DFT results

At the DFT (PBEsol) level, LiZrNO (#187) shows a m$_e$* of 0.52 m0. According to DFT (PBEsol), Cu3K2P2Rb (R-3m) (remark: doubtful) has a m$_e$* of 0.39 m0. According to DFT-LDA, Cs2K2OI2 (I4/mmm) has a m$_e$* of 0.32 m0. At the HSE06 hybrid DFT level, scandium gallium aluminum nitride (ScGa$_2$Al$_2$N$_5$) (#160) shows a m$_e$* of 0.25 m0. According to DFT (PBEsol), PoGa$_2$Se$_4$ (#87) has a m$_e$* of 0.21 m0. According to DFT-LDA, Te$_2$As$_2$S (#166) has a m$_e$* of 0.08 m0. At the r2SCAN meta-GGA level, Pb$_3$Mg$_3$Se$_5$Te (#156) shows a m$_e$* of 0.60 m0. At the r2SCAN+rVV10 level, Al$_4$P$_2$BiSb (#115) shows a m$_e$* of 0.25 m0.